formula, space group, case, method, computed Eg [eV]
Zn₃GeO₄, Cm, at p = 2 GPa, PBE+D3, 0.0